At the r2SCAN level, amorphous In0.76Si0.13Sn0.06W0.05Ox (remark: a learned potential made the glass) shows a static dielectric constant ε0 of 13.7.
According to r2SCAN+rVV10, amorphous Nb88La12 oxide (remark: a learned potential made the glass) has a mean cationic coordination number ⟨CN⟩ of 5.79, an average bond length of 2.047 Å and a formation energy per atom (E_form) of -2.96 eV per atom.
According to r2SCAN with HSE06's shift, amorphous Hf0.81Ta0.12Al0.07Ox (remark: a learned potential made the glass) has a calculated Tauc optical gap of 5.07 eV and a refractive index n at λ = 633 nm of 2.092.
According to r2SCAN+rVV10, amorphous BH (atomic ratio B:H = 76:24, ρ = 1.964 g/cm³) (remark: a learned potential made the glass) has an E-modulus of 204 GPa, a mean coordination of 6.09, an average bond length of 1.778 Å, a formation energy per atom (E_form) of 0.105 eV per atom and a P of 3.9 GPa.
At the r2SCAN with HSE06's shift level, amorphous indium gallium zinc oxide (Ga/(In+Ga+Zn) = 0.31, Zn/(In+Ga+Zn) = 0.26) (remark: a learned potential made the glass) shows a refractive index n at λ = 633 nm of 2.040.
According to r2SCAN with HSE06's shift, amorphous silicon zirconium calcium oxynitride (Si0.62Zr0.22Ca0.16O0.649N0.794) (remark: a learned potential made the glass) has a calculated Tauc optical gap of 3.77 eV and a refractive index n at λ = 633 nm of 2.033.
At the r2SCAN level, amorphous Fe0.48Co0.27Y0.25 (remark: a learned potential made the glass) shows a ρ of 6.521 g/cm^3, a mean coordination of 12.1, an average bond length of 2.807 Å and a formation energy per atom (E_form) of 0.0643 eV per atom.
At the r2SCAN+rVV10 level, amorphous Si0.79Na0.21Ox (remark: a learned potential made the glass) shows a ρ of 2.318 g/cm^3, an E-modulus of 58.4 GPa, a mean cationic coordination number ⟨CN⟩ of 4.23, an average bond length of 1.834 Å and a formation energy per atom (E_form) of -2.88 eV per atom.
According to r2SCAN+rVV10, amorphous Si2CN2 (ρ = 2.528 g/cm³) (remark: a learned potential made the glass) has an E-modulus of 198 GPa, a mean coordination of 3.37, an average bond length of 1.773 Å, a formation energy per atom (E_form) of -0.463 eV per atom and a P of -6.4 GPa.
According to r2SCAN+rVV10, amorphous Si0.58Mg0.33Y0.09Ox (remark: a learned potential made the glass) has a ρ of 2.896 g/cm^3, an E-modulus of 87.4 GPa, a mean cationic coordination number ⟨CN⟩ of 4.45, an average bond length of 1.848 Å and a formation energy per atom (E_form) of -3.06 eV per atom.
According to r2SCAN+rVV10, amorphous Ge41Te30Se29 (remark: a learned potential made the glass) has a ρ of 5.047 g/cm^3, an E-modulus of 25.4 GPa, a mean coordination of 2.82, an average bond length of 2.558 Å and a formation energy per atom (E_form) of -0.0522 eV per atom.
At the r2SCAN+rVV10 level, amorphous Ge0.32Pb0.31Te0.37Ox (remark: a learned potential made the glass) shows a ρ of 6.061 g/cm^3, an E-modulus of 40.9 GPa, a mean cationic coordination number ⟨CN⟩ of 4.62, an average bond length of 2.114 Å and a formation energy per atom (E_form) of -1.40 eV per atom.